DFT results

With LAK, we obtain for AlGaS2I2 [Pc] (remark: doubtful: it includes the strain energy of another functional's geometry) an alloy formation enthalpy from the Pmn21 parent compounds GaSI and AlSI of 0.295 meV/atom.